According to r²SCAN with half a core hole, an O atom (neighbours Ga at 1.82 Å (which has 4 O), In at 2.15 Å (6 O), In at 2.18 Å (5 O)) in InGaZnO4 in a low-density amorphous state at 5.24 g/cm³ (pristine structure from quench run 4, 1 eV line broadening, absolute energy scale set by the measured peak of ZnO) (remark: not checked against measurements; a learned potential made the glass) has an O K-edge XAS peak cross-section (1st of 3 peaks) of 1.02 Mb, an absolute height of the 2nd of 3 peaks in the oxygen K-edge absorption spectrum of 0.99 Mb and a photoabsorption cross-section σ at the 3rd of 3 O K-edge peaks of 0.60 Mb.